Sn2GeSi in Pmm2 | PBE (remark: doubtful) | density of states within about 0.2 eV of the Fermi level 0.058 states/eV per atom
titanium orthosilicate (TiSiO4) in F-43m | rigid-ion Morse (force field) | volume 20.0 Å³/atom